Calculated properties

When Sc₂In₃AlN₆ (Cm, #8) (under biaxial strain of -3.6% in the (001) plane, other dimensions fixed) is calculated with PBE, the hole effective mass m_h* harmonically averaged over directions is 0.486 mₑ, the E(ε) − E(0) is 46.91 meV/atom and the mean in-plane stress σ_∥ (positive = tensile) is -19.25 GPa. When Mo₂SeTe₃ (P3m1, #156) (under biaxial strain of -2.25% in the (0001) plane, other dimensions fixed) is calculated with PBE+D3(BJ) (remark: doubtful), the hole effective mass m_h* harmonically averaged over directions is 0.634 mₑ and the E(ε) − E(0) is 14.11 meV/atom. We ran PBE on delafossite-type CuTaN₂ (-1.6% (101̄0) biaxial strain) and found that its hole effective mass m_h* harmonically averaged over directions is 0.321 mₑ, its E(ε) − E(0) is 10.67 meV/atom and its mean in-plane stress σ_∥ (positive = tensile) is -8.072 GPa. When Li₃As₂SbO₆ (C2/m, #12) is calculated with PBE, the hole effective mass m_h* harmonically averaged over directions is 1.403 mₑ. We ran PBE on Ti₂Si₃C₅ (P3m1, #156) (uniaxial ε_[0001] = +1%, ε_⊥ = 0) (remark: doubtful) and found that its hole effective mass m_h* harmonically averaged over directions is 0.858 mₑ. We ran r2SCAN on Cs2PbSe3 (C2/m) (remark: doubtful) and found that its hole effective mass m_h* harmonically averaged over directions is 0.651 mₑ. We ran PBE on cubic KCaF₃ (remark: doubtful) and found that its hole effective mass m_h* harmonically averaged over directions is 3.856 mₑ. When PbS (Cmcm, #63) is calculated with LDA, the hole effective mass m_h* harmonically averaged over directions is 0.190 mₑ. As measured, PbS (Fm-3m) has a hole mass of 0.1 m_e. We ran LDA on InAl3O6 (R3) and found that its hole effective mass m_h* harmonically averaged over directions is 2.224 mₑ. When In₂Cd₃SnO₈ (Cm, #8) is calculated with mBJ (remark: doubtful), the hole effective mass m_h* harmonically averaged over directions is 5.186 mₑ. When BiTeCl (P6₃mc, #186) (-0.75% strain applied along the [0001] axis) is calculated with r²SCAN+SOC, the hole effective mass m_h* harmonically averaged over directions is 0.427 mₑ. We ran PBEsol on K₃TaNb₂O₉ (Cm, #8) (remark: doubtful) and found that its hole effective mass m_h* harmonically averaged over directions is 1.533 mₑ. We ran r2SCAN on YGaN₂ (P3m1, #156) (remark: doubtful) and found that its hole effective mass m_h* harmonically averaged over directions is 1.650 mₑ. We ran r2SCAN on BaSrZr₂O₆ (Imm2, #44) (16 GPa) (remark: doubtful) and found that its hole effective mass m_h* harmonically averaged over directions is 7.110 mₑ. When Ce3ZrO8 (C2/m) (+1.5% biaxial strain in the (100) plane) is calculated with PBEsol (remark: doubtful), the hole effective mass m_h* harmonically averaged over directions is 1.788 mₑ. When BaSrHfTiO₆ (Pmmm, #47) (+0.75% strain applied along the [001] axis) is calculated with PBE (remark: doubtful), the hole effective mass m_h* harmonically averaged over directions is 1.294 mₑ.